DFT results

Within r2SCAN, a defect pair of N replacing S and Re replacing Mo (NS–ReMo) in 2H-molybdenum disulfide (2H polytype, at the measured lattice, charge 0) (remark: such values missed their lab check, which had only other elements) is found to have an initial-state S 2p binding-energy shift from the perfect crystal (mean over 2 atoms 4.0 Å from the defect's centre) of -0.12 eV and an initial-state Mo 3d binding-energy shift from the perfect crystal (one atom 4.0 Å from the defect's centre) of 0.09 eV.